TASK gives Sn on Zn's site near the interface of amorphous Al2O3 on amorphous InGaZn4O7 (0.3 Å into the amorphous InGaZn4O7 from interface 1) (remark: one site in one model; a metastable level in HSE06; the glass itself may hold the carrier; the same calculation in HSE06 missed its lab check) a +2/+1 trap level above the valence band edge of amorphous InGaZn4O7 of 2.11 eV and a +1/0 trap level above the valence band edge of amorphous InGaZn4O7 of 1.57 eV.
TASK gives an O vacancy with added NH near the interface of amorphous HfO2 on amorphous InGaZn4O7 (0.2 Å into the amorphous HfO2 from interface 1) (remark: one site in one model; one charge is only metastable; the glass itself may hold the carrier; the passivant doesn't stay bonded at the defect; the same calculation in HSE06 missed its lab check) a +1/0 trap level above the valence band edge of amorphous InGaZn4O7 of -0.30 eV.